Calculated properties

We ran r²SCAN on Sn3As4 (space group P-43m) and found that its directional harmonic mean hole mass ⟨1/m_h*⟩⁻¹ is 0.383 m₀.